{"compound": "cleavage of oxygen from surface-bound WOI, with WI and O both staying adsorbed, on tetragonal WSi₂(112) terminated by silicon", "method": "optB88-vdW//rev-vdW-DF2", "remark": "this method puts whole depositions too far uphill; the surface itself rearranges", "ΔE_r (each adsorbed species calculated separately) [eV]": 0.05}
{"compound": "C6* (chain) → CCCC* + C2* on Rh(111)", "system": "chain-C6: a chain of bare carbon atoms", "method": "RPBE//rev-vdW-DF2", "remark": "not checked against measurements", "ΔE_r (each adsorbed species calculated separately) [eV]": 0.35}
{"compound": "clean TiN(100)", "system": "reaction Ru(EtCp)(dmpd) → C14H19Ru* + H* (by C-H scission, with the H going to the surface's N; Ru(EtCp)(dmpd) = (2,4-dimethylpentadienyl)(ethylcyclopentadienyl)ruthenium), 1.16 nm² surface unit cell", "method": "RPBE//r²SCAN+rVV10", "remark": "not checked against measurements", "E(adsorbed products) − E(separated reactants) [eV]": 1.42}
{"compound": "a-Al₂O₃ slab with 7.2 surface OH per nm²", "system": "reaction O-H* + MoCp2H2 → O-MoH2(C5H5)* + CpH (MoCp2H2 = bis(cyclopentadienyl)dihydridomolybdenum) at a full inhibitor layer of acetylacetone (enol) (bound by Hacac + OH* → C5H7O2* + H2O; 3.6 per nm²), less one molecule per cell,, 1.11 nm² surface unit cell", "method": "HSE06-D3(BJ)//r²SCAN+rVV10", "remark": "not checked against measurements; one patch of a glass that a learned potential made; the slab has a lower form", "E(adsorbed products) − E(separated reactants) [eV]": 2.16}
{"compound": "bimolecular surface reaction of Al(CH₃)₃Cl and MoOCl₃ adsorbates to Al(CH₃)₂Cl and MoO(CH₃)Cl₃ adsorbates on the (321) face of molybdenum", "method": "rev-vdW-DF2", "remark": "this method puts whole depositions too far uphill", "ΔE_r (each adsorbed species calculated separately) [eV]": -0.32}
{"compound": "reaction Ir(MeCp)(chd)* → Ir(MeCp)* + chd* on Ir(111)", "system": "chd: 1,3-cyclohexadiene", "method": "rev-vdW-DF2", "remark": "this method puts whole depositions too far uphill", "ΔE_r (each adsorbed species calculated separately) [eV]": -3.13}
{"compound": "CNH* → CN* + H* on the Al-terminated Al₃Ta(110) surface", "method": "r²SCAN+rVV10//rev-vdW-DF2", "remark": "not checked against measurements", "ΔE_r (each adsorbed species calculated separately) [eV]": -0.08}
{"compound": "MoOCl₄* + H* → MoOCl₃* + HCl* on the Si-terminated (101̄1) surface of hexagonal MoSi₂", "method": "RPBE//rev-vdW-DF2", "remark": "this method puts whole depositions too far uphill", "ΔE_r (each adsorbed species calculated separately) [eV]": 0.42}
{"compound": "the reaction Al(CH3)I* → AlI* + CH3* on Al-terminated Al3Ti(110)", "method": "RPBE//rev-vdW-DF2", "remark": "this method puts whole depositions too far uphill", "ΔE_r (each adsorbed species calculated separately) [eV]": 0.39}
{"compound": "H loss from cyclo[CH₂CH₂CH₂CH₂CH₂]* to the surface, giving cyclo[CH₂CH₂CH₂CH₂CH]* + H*, on Al/Co-terminated CoAl(110)", "method": "optB88-vdW//rev-vdW-DF2", "remark": "not checked against measurements", "ΔE_r (each adsorbed species calculated separately) [eV]": 0.14}
{"compound": "bare W(110)", "system": "reaction [C2H5O]* + HfCl4 → Cl* + [C2H5O]HfCl3 at a full inhibitor layer of ethanol (bound by EtOH → C2H5O* + ½ H2; 6.7 per nm²), less one molecule per cell,, 1.48 nm² cell", "method": "r²SCAN+rVV10", "remark": "not checked against measurements; the reference layer relaxed to a lower form; the separated products may be too high", "ΔE, separated reactants → separated products [eV]": -0.55}
{"compound": "decomposition of adsorbed CHNH₂ to adsorbed NH₂ and adsorbed CH on Al/Ir-terminated IrAl(110)", "method": "rev-vdW-DF2", "remark": "not checked against measurements", "ΔE_r (each adsorbed species calculated separately) [eV]": 0.26}
{"compound": "amorphous Ta2O5 with 4.7 OH per nm²", "system": "reaction O-Hf(C5H5)(NMe2)2* + H2O → O-Hf(C5H5)(NMe2)(OH)* + HNMe2 (co-reactant's ligand exchange; following O-H* + HfCp(NMe2)3 → O-Hf(C5H5)(NMe2)2* + HNMe2; the grafted Hf is bonded to one O of the surface), 1.27 nm² cell", "method": "HSE06-D3(BJ)//r²SCAN+rVV10", "remark": "not checked against measurements; one patch of a glass that a learned potential made; other bonds change too", "energy of reaction between isolated reactants and isolated products [eV]": 0.17, "reaction energy ΔE, separated reactants → adsorbed products (before desorption) [eV]": -1.07, "product desorption energy [eV]": 1.24}
{"compound": "the reaction SiHSiH* → 2 SiH* on Ru(10-11)", "method": "RPBE//rev-vdW-DF2", "remark": "not checked against measurements; an adsorbate has partly split", "ΔE_r (each adsorbed species calculated separately) [eV]": -0.03}
{"compound": "the reaction AlH(N(CH3)2)2* → Al(N(CH3)2)2* + H* on Al/Sc-terminated Al3Sc(111)", "method": "rev-vdW-DF2", "remark": "this method puts whole depositions too far uphill", "ΔE_r (each adsorbed species calculated separately) [eV]": -0.11}
{"compound": "hydrogenated amorphous SiC with 42 atomic percent hydrogen (simulated as Si₄₀C₄₄H₆₀)", "system": "reaction Si-H + HCl → Si-Cl + H2 of one molecule with one Si-H bond, at one 1.49 Å bond picked for a low transition state and for a low product, with the attacked Si bonded to 1 H and 3 C, and the leaving H to 1 Si", "method": "r²SCAN on r²SCAN+rVV10 geometries", "remark": "the same calculation in r2SCAN+rVV10 missed its lab check on reaction energies; the glass is a bond-switching model", "reaction energy ΔE (from the isolated molecule and bare glass, byproduct released as gas, negative if favorable) [eV]": -0.91}
{"compound": "amorphous MoO3 with 4.1 OH per nm² (a model of molybdenum's native oxide), carrying the product of O-H* + MoO2Cl2 → O-MoO2Cl* + HCl", "system": "reaction MoO2Cl* + H2 → MoHO2* + HCl, 1.46 nm² cell", "method": "optB88-vdW//r²SCAN+rVV10", "remark": "not checked against measurements; one patch of a glass that a learned potential made; the precursor's own reaction is doubtful", "E(adsorbed products) − E(separated reactants) [eV]": 0.95, "ΔE, separated reactants → separated products [eV]": 1.31, "overall energy change from isolated reactants to isolated products (with annealing of the surface) [eV]": 1.14, "by-product desorption energy [eV]": 0.36}
{"compound": "the reaction CH2OH* → CH2* + OH* on Al/Rh-terminated RhAl(110)", "method": "optB88-vdW//rev-vdW-DF2", "remark": "not checked against measurements", "ΔE_r (each adsorbed species calculated separately) [eV]": -0.38}
{"compound": "Ni(cyclo[CCHCHCHCH])(CH₂CHCH₂)* → Ni(CH₂CHCH₂)* + cyclo[CCHCHCHCH]* on the Al/Ni-terminated NiAl(110) surface", "method": "r²SCAN+rVV10//rev-vdW-DF2", "remark": "this method puts whole depositions too far uphill", "ΔE_r (each adsorbed species calculated separately) [eV]": 0.38}
{"compound": "hydroxylated hexagonal La2O3(0001), with 10.0 OH per nm²", "system": "reaction O-H* + O-Hf(NEtMe)3* → (O)2Hf(NEtMe)2* + HNEtMe (later ligand exchange; following O-H* + Hf(NEtMe)4 → O-Hf(NEtMe)3* + HNEtMe; the grafted Hf is bonded to one O and one OH of the surface), 1.20 nm² cell", "method": "ωB97M-V//r²SCAN+rVV10", "remark": "not checked against measurements", "reaction energy including product desorption [eV]": 0.39, "reaction energy to separated products at the most favourable site found [eV]": 0.35, "ΔE(ads. products), pre-desorption reaction energy [eV]": -0.57, "product desorption energy [eV]": 0.96}
{"compound": "Al(CH₃)₂Cl₂* + RuCl₃* → Ru(CH₃)Cl₃* + Al(CH₃)Cl₂* step on the (100) surface of RuAl with Al termination", "method": "optB88-vdW//rev-vdW-DF2", "remark": "this method puts whole depositions too far uphill; a bond is so stretched that an adsorbate may be little more than its pieces", "ΔE_r (each adsorbed species calculated separately) [eV]": -0.44}
{"compound": "H-free amorphous silicon oxycarbide with 9 at.% C (Si₄₂C₁₀O₆₄ model)", "system": "reaction Si-O + H2 → Si-H + H-O of one molecule with one Si-O bond, scission of a representative 1.61 Å bond, with 4 O around the attacked silicon and 2 Si subtending 129° at the leaving oxygen", "method": "rev-vdW-DF2 on r²SCAN+rVV10 geometries", "remark": "the same calculation in r2SCAN+rVV10 missed its lab check on reaction energies; the glass is a bond-switching model; the attacked bond doesn't fully break", "overall reaction energy from the free gas molecule and guest-free glass to the product (negative if downhill) [eV]": 1.49}
{"compound": "the reaction TiHI3* + H* → TiI3* + H2* on Al-terminated γ-TiAl(110)", "method": "r²SCAN+rVV10//rev-vdW-DF2", "remark": "this method puts whole depositions too far uphill; the slab's lower magnetic state isn't used", "ΔE_r (each adsorbed species calculated separately) [eV]": 1.15}
{"compound": "Ge(100)-(2×1), with one Cl on each dimer atom", "system": "etch step (*Ge)GeCl3 + *Ge-Cl → *Ge-*Ge + GeCl4(g), where the two that stay were already bonded before the step (GeCl4 leaving, with a neighbour's Cl; once the site has reacted with 2 HCl), 1.28 nm² cell", "method": "HSE06-D3(BJ)//r²SCAN+rVV10", "remark": "r2SCAN+rVV10 missed its lab check on desorption; includes the strain of a crowded layer", "net reaction energy after product desorption [eV]": 1.35, "E_des of the gaseous product [eV]": 0.49}